DFT results

When Ag2Cu4AsPS8 (Pm, #6) is calculated with HSE06, the density is 4.461 g/cm³, the mean distance to the nearest neighbour is 2.225 Å, the lattice constant a is 6.255 Å, the lattice constant b is 7.748 Å, the lattice constant c is 6.393 Å and the β of the conventional cell is 90.02 °.
When Mg3BN3 (P63/mmc) is calculated with HSE06, the calculated band gap is 2.52 eV.
When Pb2SnS3 (P-3m1) is calculated with mBJ (remark: doubtful), the electron effective mass is 0.19 m_e.
We ran r²SCAN on Ga2PN (Cm, #8) and found that its mean distance from N to its 4 nearest neighbours is 2.048 Å and its mean distance from P to its 4 nearest neighbours is 2.286 Å.